DFT results

compound  system  functional  remark  harmonic wave number of the lowest-energy mode in the band [1/cm]  highest harmonic frequency in the band [1/cm]
Si(110) with adsorbed H covering the rest of the surface  band of the bend of GeH bonded to three Si (2 modes per cell) at the reacting site before the step Cl* + H* → HCl(g) (at two bonded surface atoms (Si-Cl and Ge-H)), 1.3 nm² cell  r2SCAN+rVV10  -  571  589
bare α-quartz SiO2(0001), closed by siloxane bridges  band of the rock of CH3 bonded to N (mixed with the rock of CH3 bonded to C; rock of CH2 bonded to C and N; the higher in wavenumber of 2 such; 5 modes per cell) at the reacting site after the step Hf(NEtMe)4 → Hf(NEtMe)3* + NEtMe*, 1.4 nm² cell  r2SCAN+rVV10  such values missed their lab check in r2SCAN+rVV10; the product may have lower forms  1184  1242